DFT results

optB88-vdW//r2SCAN+rVV10 predicts that tetrakis(dimethylamido)hafnium adsorbed on a full inhibitor layer of trichloro(propyl)silane (bound by Si(nPr)Cl3 → SiC3H7Cl* + 2 Cl*; 1.3 per nm²) on clean ruthenium (0001) surface (supercell area of 1.57 nm²) (remark: not checked against measurements; the inhibitors move aside, over an unknown barrier) has a molecular adsorption energy (negative if bound) of -1.60 eV. PBEsol ΔSCF on r2SCAN+rVV10 geometries gives a C atom (in C10H14CuO4; bonded to H and 2 C, and to Mo of the surface) of the adsorbed product of the step Cu(acac)2 → Cu(acac)* + acac* on bare Mo(110) (coverage 0.89 per nm²) (remark: not checked against measurements; the product may have lower forms) a C 1s BE shift from C with 4 bonded H neighbors in CH$_{4}$ vapor (WF of the adsorbate-free surface added) of -1.82 eV. GGA-PBEsol gives polar orthorhombic (Pca21) Hf0.5Zr0.5O2 with Al on 6.25% of the cation sites and compensating vacancies on 1.56% of the O sites ((111) film at -1% biaxial strain, one quasi-random Hf15Zr15Al2O63 cell, single domain, axis 1 the long one and 3 along the polarization as counted from fluorite) (remark: not checked against measurements) an effective piezoelectric coefficient d$_{33}$,f of a clamped film along the film normal of -6.61 pm/V. RPBE ΔSCF on r2SCAN+rVV10 geometries gives a surface Ru atom (bonded to 6 Al and 4 Ru, and to 2 C of the adsorbate; 0.2 Å above the adsorbate-free surface's top heavy atom; one of 2 alike) beside reacted Cr(CO)6 (split into C5CrO5 (on Al and Ru) and CO (on Al and Ru)) on pristine RuAl(110) (θ = 1.00 nm⁻²) (remark: its lab check passed, but had no case like this; other products may be lower) a ΔBE(Ru 3d5/2) vs. the substrate peak of 0.48 eV. r2SCAN-D4//ωB97X-D3(BJ) gives dissociative electron attachment to gas-phase MoF$_{3}$Cl yielding F⁻ and MoF$_{2}$Cl (remark: not checked against measurements) a thermochemical threshold at 0 K of 1.50 eV. r2SCAN+rVV10 gives zinc-blende-type Ga$_{0.75}$Sc$_{0.25}$N alloyed with Gd at a cation fraction of 4.17% (0 GPa, Ga$_{34}$Sc$_{12}$Gd$_{2}$N$_{48}$ quasirandom supercell, single configuration) (remark: not checked against measurements) a ΔE vs. wurtzite (B4) of 64.3 meV per formula unit. RPBE on r2SCAN geometries gives Rh_Nb substitutional defect in amorphous Ni$_{60}$Nb$_{40}$ (mean value over the sites sampled) (remark: not checked against measurements; a learned potential made the glass; only 2 sites gave a value) a ΔE$_{sub}$, reference: bulk Rh, bulk Nb of -0.32 eV. HSE06 on r2SCAN geometries gives an O atom (bonded to 1 Ga and 2 Zn; to 1 Ga and 3 Zn without the defect; 3.55 Å from the defect) at interstitial H (charge +1; as a hydroxyl; nearest metals In at 2.5 Å, Zn at 2.6 Å, Zn at 2.8 Å, Ga at 2.9 Å and Zn at 3.2 Å) in InGaZnO$_{4}$ in a low-density amorphous state at 5.53 g/cm³ (remark: such values missed their lab check; a learned potential made the glass; the sign means little, as η is near 1) an electric quadrupole coupling constant C_Q of the O-17 nucleus of 3.30 MHz.